DFT results

We ran transition-state theory on optB88-vdW//r2SCAN+rVV10 on the reaction Mo(PhEt)2 → C16H19Mo* + H* (by C-H scission; Mo(PhEt)2 = bis(ethylbenzene)molybdenum) at a full inhibitor layer of butanethiol (bound by BuSH → C4H9* + S* + ½ H2; 2.7 per nm²) on bare W(110) (1.48 nm² cell, gas at 10 Pa) (remark: not checked against measurements; a structure isn't fully relaxed; an unconfirmed saddle; assumes that the H is carried off; the inhibitors move aside, over an unknown barrier; with estimated vibrations) and found that its log10 of the net rate per site in s⁻¹ at 150 °C, ignoring competing reactions is -1.8, its log10 of the net rate per site in s⁻¹ at 250 °C, ignoring competing reactions is -2.1 and its log10 of the net rate per site in s⁻¹ at 350 °C, ignoring competing reactions is -2.2. We ran transition-state theory on optB88-vdW//r2SCAN+rVV10 on the reaction Hf(NMe2)4 → C8H23HfN4* + H* (by C-H scission; Hf(NMe2)4 = tetrakis(dimethylamido)hafnium) at a full inhibitor layer of 3-hexyne (bound by hexyne → C6H9* + ½ H2; 2.7 per nm²), less one molecule per cell, on bare Cu(111) surface (1.48 nm² supercell, gas pressure 10 Pa) (remark: not checked against measurements; an unconfirmed saddle; assumes that the H is carried off; the inhibitors move aside, over an unknown barrier; with estimated vibrations) and found that its log10 of the net rate per site in s⁻¹ at 150 °C, ignoring competing reactions is -6.3, its log10 of the net rate per site in s⁻¹ at 250 °C, ignoring competing reactions is -6.2 and its log10 of the net rate per site in s⁻¹ at 350 °C, ignoring competing reactions is -6.0. When the reaction O-H* + Mo(C6H6)2 → O-Mo(C6H6)(C6H6·H)* at a full inhibitor layer of acetic acid (bound by AcOH + OH* → C2H3O2* + H2O; 3.4 per nm²) on a-SiO₂ slab with 4.1 surface OH per nm² (1.45 nm² supercell, gas pressure 10 Pa) is calculated with transition-state theory on HSE06-D3(BJ)//r2SCAN+rVV10 (remark: not checked against measurements; a structure isn't fully relaxed; one patch of a glass that a learned potential made; the product can fall back, so it assumes a further step that takes 1 s; the slab has a lower form; with estimated vibrations), the log10 of the net rate per site in s⁻¹ at 150 °C, ignoring competing reactions is -32.4, the log10 of the net rate per site in s⁻¹ at 250 °C, ignoring competing reactions is -28.9 and the log10 of the net rate per site in s⁻¹ at 350 °C, ignoring competing reactions is -26.5. We ran transition-state theory on rev-vdW-DF2//r2SCAN+rVV10 on the reaction Ru(C6H6)(chd) → Ru(C6H6)* + chd (Ru(C6H6)(chd) = (benzene)(1,3-cyclohexadiene)ruthenium) on H/Si(100)-(2×1) at one H per dimer atom (1.18 nm² supercell, gas pressure 10 Pa) (remark: this method missed its lab check on sticking probabilities; a lower path may exist; from a constrained structure, not a true saddle; the adsorbed product is no minimum; the products lie above the transition state; with estimated vibrations) and found that its log10 of the net rate per site in s⁻¹ at 150 °C, ignoring competing reactions is -13.3, its log10 of the net rate per site in s⁻¹ at 250 °C, ignoring competing reactions is -10.9, its log10 of the net rate per site in s⁻¹ at 350 °C, ignoring competing reactions is -9.2 and its log10 of the net rate per site in s⁻¹ at 450 °C, ignoring competing reactions is -8.0. When the reaction O-H* + HfCl4 → O-HfCl3* + HCl at a full inhibitor layer of acetylacetone (enol) (bound by Hacac + OH* → C5H7O2* + H2O; 2.8 per nm²) on native cobalt oxide, modelled as wurtzite CoO(0001) with 5.7 bridging OH/nm² (1.40 nm² supercell, gas pressure 10 Pa) is calculated with transition-state theory on r2SCAN+rVV10 (remark: not checked against measurements; from a constrained structure, not a true saddle; the products lie above the transition state; with estimated vibrations), the log10 of the net rate per site in s⁻¹ at 150 °C, ignoring competing reactions is 2.9, the log10 of the net rate per site in s⁻¹ at 250 °C, ignoring competing reactions is 4.1 and the log10 of the net rate per site in s⁻¹ at 350 °C, ignoring competing reactions is 4.1. We ran transition-state theory on rev-vdW-DF2//r2SCAN+rVV10 on the reaction HfCl4 → HfCl3* + Cl* at a full inhibitor layer of ethanol (bound by EtOH → C2H5O* + ½ H2; 5.4 per nm²), less one molecule per cell, on bare Co(0001) surface (1.47 nm² supercell, gas pressure 10 Pa) (remark: not checked against measurements; from a constrained structure, not a true saddle; the inhibitors move aside, over an unknown barrier; the product can fall back, so it assumes a further step that takes 1 s; the reference layer relaxed to a lower form; the top may be a constrained point on the way into the layer; with estimated vibrations) and found that its log10 of the net rate per site in s⁻¹ at 150 °C, ignoring competing reactions is -2.8, its log10 of the net rate per site in s⁻¹ at 250 °C, ignoring competing reactions is -2.1 and its log10 of the net rate per site in s⁻¹ at 350 °C, ignoring competing reactions is -2.5. We ran transition-state theory on HSE06-D3(BJ)//r2SCAN+rVV10 on the reaction N-H* + MoO2Cl2 → N-MoO2Cl* + HCl at a full inhibitor layer of benzotriazole (bound by benzotriazole + NH2* → C6H4N3* + NH3; 3.4 per nm²) on a-Si₃N₄ surface bearing 4.3 NH₂ groups and 4.3 NH groups per nm² (1.16 nm² supercell, gas pressure 10 Pa) (remark: not checked against measurements; a higher saddle may lie on the way; an unconfirmed saddle; its edge-sharing tetrahedra may be unusually reactive; one patch of a glass that a learned potential made; other bonds change too; the by-product is still bonded; the slab has a lower form; with estimated vibrations) and found that its log10 of the net rate per site in s⁻¹ at 250 °C, ignoring competing reactions is -8.6, its log10 of the net rate per site in s⁻¹ at 400 °C, ignoring competing reactions is -6.9 and its log10 of the net rate per site in s⁻¹ at 550 °C, ignoring competing reactions is -5.7. We ran transition-state theory on rev-vdW-DF2//r2SCAN+rVV10 on the reaction Ru(PhEt)(Et-chd) → Ru(PhEt)* + Et-chd* (Ru(PhEt)(Et-chd) = (1-ethyl-1,4-cyclohexadiene)(ethylbenzene)ruthenium) on bare Ru(0001) surface (1.01 nm² supercell, gas pressure 10 Pa) (remark: this method missed its lab check on sticking probabilities; a higher saddle may lie on the way; crowded by its periodic images; the adsorbed molecule has a nearly broken bond) and found that its log10 of the net rate per site in s⁻¹ at 150 °C, ignoring competing reactions is -0.3, its log10 of the net rate per site in s⁻¹ at 250 °C, ignoring competing reactions is 2.5, its log10 of the net rate per site in s⁻¹ at 350 °C, ignoring competing reactions is 3.9 and its log10 of the net rate per site in s⁻¹ at 450 °C, ignoring competing reactions is 4.0.